Simulation summary

Q: What does HSE06 give for PbBi2TiO6 [R3]?
A: The calculated band gap is 3.24 eV.

Task: estimate the HSE06 result for Ba2YZrO6 [C2/m] ((001) biaxial strain, ε = -2.4%).
Answer: calculated band gap 0.00 eV

Task: estimate the DD-RSH-CAM result for Ba2HfSe4 [I4/mmm].
Answer: calculated band gap 1.37 eV

Task: estimate the HISS result for In4AlN2As3 [R3m].
Answer: calculated band gap 0.00 eV

Q: What does DD-RSH-CAM give for RbTaSI4 [C2]?
A: The calculated band gap is 2.59 eV.

Task: estimate the N12 result for Ta2VSi2Ge [Cmmm].
Answer: calculated band gap 0.00 eV

Q: What does PBEsol+U give for AgMn2InTe4 [I-42m] ((001) biaxial strain, ε = -1.5%)?
A: The calculated band gap is 1.15 eV.

Task: estimate the EV93 result for Li2Zn2AsP [Cm] (+2.4% axial strain in the [100] direction).
Answer: calculated band gap 1.31 eV

Q: What does DSH+SOC give for CsKCa2Sb2 [P4mm]?
A: The calculated band gap is 2.49 eV.

Q: What does rVV10 give for WSnMo2S8 [P-6m2]?
A: The calculated band gap is 0.00 eV.

Q: What does r2SCAN50 give for Cd3BAsO3 [P63/mmc]?
A: The calculated band gap is 1.77 eV.

Task: estimate the HSE06 result for LiZn2GaMg [I-4m2].
Answer: calculated band gap 0.00 eV

Task: estimate the DD-RSH-CAM result for AgZn2AlSe2S2 [Fmm2].
Answer: calculated band gap 3.13 eV

Q: What does r2SCAN give for BeCu2GeSe4 [I-42m] (remark: doubtful: the gap is so narrow that the bands may be crossed or inverted)?
A: The calculated band gap is 0.04 eV.

Q: What does HSE06 give for ZrNi5 [Cmmm]?
A: The calculated band gap is 0.00 eV.
Experiment gives ZrNi5 (AuBe5 type, F-43m) a band gap of 0 eV (a metal, no gap).

Task: estimate the HSE12 result for Y3Sc2GaN6 [P4/mmm] (constrained to the Y3Sc2InN6 lattice).
Answer: calculated band gap 1.58 eV

Task: estimate the r2SCAN+D4 result for Hg2Be4S3Se3 [P3m1].
Answer: calculated band gap 1.41 eV

Q: What does evGW0@r2SCAN give for K4Au4Se3S [Pm]?
A: The calculated band gap is 3.45 eV.

Q: What does HSE06+D3(BJ) give for 1T-HfS2 [P-3m1] (-3% uniaxial strain along [11-20])?
A: The calculated band gap is 1.58 eV.
When unstrained HfS2 (P-3m1) is measured, the band gap is 1.96 eV (indirect).

Task: estimate the HSE06 result for HfGeN2O [I4mm].
Answer: calculated band gap 1.10 eV

Q: What does evGW@r2SCAN give for CsKRb2Ag4Te4 [I4mm]?
A: The calculated band gap is 1.99 eV.

Task: estimate the evGW0@r2SCAN result for caesium silver bismuth chloride double perovskite.
Answer: calculated band gap 3.73 eV
Experimentally, it has a band gap of 2.77 eV (double perovskite).

Q: What does MS2 give for Ti2NbFe2Pd [I4/mmm]?
A: The calculated band gap is 0.00 eV.

Q: What does HSE06 give for Nb5C2N3 [P-6m2]?
A: The calculated band gap is 0.00 eV.

Q: What does PBEsol give for Mg8NiRh3 [C2/m]?
A: The calculated band gap is 0.00 eV.

Task: estimate the r2SCAN+D4 result for Ga3AlNSb2As [Pm].
Answer: calculated band gap 0.00 eV

Q: What does HSE06+D3 give for ScSeF [C2/m] (+2.25% biaxial strain in the (001) plane)?
A: The calculated band gap is 2.81 eV.

Q: What does HSE06 give for SnHg4Se4Te [R3m]?
A: The calculated band gap is 0.00 eV.

Task: estimate the HISS+SOC result for Cu2CdPbS4 [I-42m] (on the lattice of Cu2CdGeS4).
Answer: calculated band gap 0.62 eV

Q: What does HISS give for iron monosulfide (FeS) [P4/nmm] (+1% axial strain in the [100] direction)?
A: The calculated band gap is 0.00 eV.
As measured, unstrained FeS (phase not stated) has a band gap of 0.1 eV.

Q: What does B3PW91 give for CdZnHg2STe3 [Amm2] ((001) biaxial strain, ε = -0.8%)?
A: The calculated band gap is 1.01 eV.

Q: What does LDA give for NiAs-type MgS [P63/mmc]?
A: The calculated band gap is 3.26 eV.